First-principles data

When a defect pair of Ti substituting for Hf and the O vacancy in baddeleyite-type hafnium oxide (charge 0, spin 1, on the O site with 3 Hf at a mean 2.08 Å, about C1 symmetry, nucleus: Hf with 7 O at 2.05 to 2.25 Å, 6.19 Å from the atom with the most spin) is calculated with HSE06 (remark: hardly checked against measurements for such a metal; the isotropic part lacks core polarization), the ¹⁷⁷Hf HFC principal value Aii (lowest in magnitude) is 4.80 MHz, the hafnium-177 hyperfine interaction tensor eigenvalue with the middle absolute value is 4.95 MHz and the largest-magnitude principal value of the ¹⁷⁷Hf hyperfine tensor is 5.54 MHz.